Computed values

compound & symmetry & method & remark & energy relative to the P31c structure [meV/atom] \\
\hline
γ-Sn3N4 & - & WC & doubtful: it includes the strain energy of another functional's geometry & -207.6 \\
β-Ge3N4 & P6_3/m & SevenNet-l3i5 (machine-learned potential) & - & -3.01 \\
willemite-II Si3N4 & - & DFT-PBE & - & 91.16 \\